Within r2SCAN+rVV10, PtBrF [P3m1] is found to have an energy of formation of -0.72 eV per atom. Within r²SCAN, ThFeAsN [P4/nmm] is found to have an energy of formation of -1.25 eV per atom.